Simulation summary

(2×1)-reconstructed Si0.5Ge0.5(100) with each dimer atom capped by a single H, C atom (in C5H11O2; bonded to H, 2 O and C) of reacted tBuCOOH (turned into C5H11O2 (with H from the slab, on Si)), coverage 0.82 per nm²
functional: HSE06 ΔSCF on r2SCAN+rVV10 geometries
remark: not checked against measurements; one random arrangement of the alloy; other products may be lower
core-level C 1s binding-energy shift (relative to C bonded to 2 O and C in gaseous tBuCOOH): -2.43 eV

tetragonal (P42/nmc) HfO2 with uncompensated vacancies on 3.12% of the O sites, clamped to the polar phase's (001) plane at -2% biaxial strain, in its own lowest orientation, Hf32O62 cell
functional: r²SCAN
remark: not checked against measurements; the tetragonal cell is distorted, and is tetragonal only on average
shortest pseudocubic lattice parameter: 4.927 Å
intermediate-length cell edge in the pseudocubic setting: 5.140 Å
longest cell edge in the pseudocubic setting: 5.242 Å

cyclo-CH2CHCHCH2CHCHCHCH adsorbed on Cu(111)
functional: rev-vdW-DF2
remark: this method missed its lab check on binding energies
adsorption Gibbs free energy ΔG_ads(T, p) at T = 200 °C and p = 10 Pa, harmonic approximation: 0.51 eV
adsorption Gibbs free energy ΔG_ads(T, p) at T = 300 °C and p = 10 Pa, harmonic approximation: 0.78 eV
adsorption Gibbs free energy ΔG_ads(T, p) at T = 400 °C and p = 10 Pa, harmonic approximation: 1.05 eV

amorphous SiO2 film surface with an areal OH density of 4.1/nm², reaction [C2F3O2]* + MoO2Cl2 → Cl* + [C2F3O2]MoO2Cl at a full inhibitor layer of CF3COOH (bound by CF3COOH + OH* → C2O2F3* + H2O; 3.4 per nm²), 1.45 nm² cell
functional: rev-vdW-DF2//r2SCAN+rVV10
remark: not checked against measurements; one patch of a glass that a learned potential made; the slab has a lower form
saddle-point energy relative to the isolated reactants: 1.46 eV
barrier height measured from the adsorbed state: 1.80 eV
energy change of reaction from isolated reactants to adsorbed products: 0.16 eV
energy of the separated products relative to the separated reactants: 0.56 eV

monoclinic ZrO2 (P21/c), Cu on Zr's site, charge +1, spin 1, about C1 symmetry, nucleus: Cu with 4 O at 1.80 to 1.84 Å, part of the defect, 1.84 Å from the atom with the most spin
functional: PBEsol on HSE06 geometries
remark: not checked against measurements; a lower, rearranged state exists
⁶³Cu NQCC (eQV_zz/h): 66.9 MHz

gas-phase reaction GeCl3(NH2) → GeCl2(NH2) + Cl
functional: PBE0-D3(BJ)
reaction enthalpy for bond cleavage at 298 K: 369.5 kJ mol⁻¹
entropy change of the reaction at 298 K and 1 bar: 138 J/(mol K)

second intermediate in the aqueous cleavage of the Si-O bond of SiF3-OSi(OSiH3)3 (a cluster model of SiO2) by water, 3 further explicit waters, in pure water, associative path; at this point: adduct
functional: ωB97M-V/SMD//B3LYP-D4
Wiberg bond index (WBI) for the Si-O bond to the departing group: 0.66
intrinsic atomic orbital (IAO) charge on the Si center: 2.00 e
charge of the departing O atom in the intrinsic atomic orbital basis: -1.02 e

Fd-3m diamond doped to a level of 2.8×10²¹/cm³ by replacing 1.56% of its C with N, periodic array of neutral dopants, at the undoped r2SCAN lattice, site symmetry 3m, no spin-orbit coupling
functional: LAK on r2SCAN geometries
remark: not checked against measurements
zone-folding-corrected conduction-band group velocity relative to the undoped band's, at the Fermi level that one electron per dopant would give: 1.09
fraction of spectral weight remaining in the unfolded conduction band at the one-electron-per-dopant filling level: 77 %
N character of the CB (at E_F for 1 e⁻ per dopant): 3.1 %
host CB weight on the substitution site before doping (at E_F for one electron per dopant): 1.6 %

pristine Ru(0001), (2,4-dimethylpentadienyl)(ethylcyclopentadienyl)ruthenium adsorbed on a full inhibitor layer of butylphosphonic acid (bound by BuPO3H2 → PC4H10O3* + ½ H2; 5.7 per nm²), 1.57 nm² cell, gas at 10 Pa
functional: transition-state theory on rev-vdW-DF2//r2SCAN+rVV10
remark: not checked against measurements; the reference layer relaxed to a lower form; with estimated vibrations
log10 θ_mol,eq (fractional, non-reactive) at 250 °C: -10.7

SiH3N(CH3)2* fragmentation step giving N(CH3)2* + SiH3* on an Mo(110) slab
functional: optB88-vdW//rev-vdW-DF2
remark: not checked against measurements
ΔE_rxn (species adsorbed separately): -0.17 eV

cation–anion codoped Pca2₁ ZrO2 (Sc on 3.12% of cation sites, Cl on 1.56% of anion sites), stress-free, one quasi-random Zr31ScO63Cl cell
functional: GGA-PBEsol
remark: not checked against measurements
a lattice parameter: 5.269 Å
unit-cell dimension along the b axis: 5.062 Å
lattice parameter c: 5.080 Å

amorphous Ga-Zn oxide (Ga:Zn = 5:1), Ga atom (bonded to 5 O at 1.84 to 2.30 Å), defect-free, quenched sample 2
functional: LAK on r2SCAN geometries
remark: such values missed their lab check; a learned potential made the glass; the sign means little, as η is near 1
C_Q(⁷¹Ga): -19.5 MHz

Ni (Fm-3m), O trapped at a vacancy, ferromagnetic, O next to 4 Ni
functional: RPBE
remark: rough, from a coarse k-mesh
relaxation volume: 1.3 Å3

isolated neutral O–In diatomic system, lowest electronic state found, classical scattering by the repulsive part of the potential, by centre-of-mass energy
functional: scalar-relativistic LDA
remark: not checked against measurements
momentum-transfer cross section at 100 eV: 2.93 Å²
momentum-transfer cross section at 300 eV: 1.73 Å²
momentum-transfer cross section at 1000 eV: 0.870 Å²
momentum-transfer cross section at 3000 eV: 0.397 Å²

free-standing wz-AlN(10-10) (bulk space group P6_3mc, thickness of 6 cation layers), 2×1 cell, with 1 H2O taken up on each face per 31 Å² cell
functional: one-shot HSE06 on r2SCAN+rVV10 orbitals and geometries
remark: this method missed its lab check; sensitive to the arrangement of H; the k-mesh can miss a band edge
average bulk-referenced IP of the two surfaces: 5.31 eV

amorphous Si3N4 with 4.3×10¹⁴ cm⁻² NH2 and 4.3×10¹⁴ cm⁻² NH, tetrakis(dimethylamido)hafnium adsorbed on a full inhibitor layer of hexafluoroacetylacetone (enol) (bound by Hhfac + NH2* → C5HO2F6* + NH3; 1.7 per nm²), less one molecule per cell,, 1.16 nm² cell, gas at 10 Pa
functional: transition-state theory on HSE06-D3(BJ)//r2SCAN+rVV10
remark: not checked against measurements; one patch of a glass that a learned potential made; the slab has a lower form; with estimated vibrations
log10 θ_mol,eq (fractional, non-reactive) at 250 °C: -5.9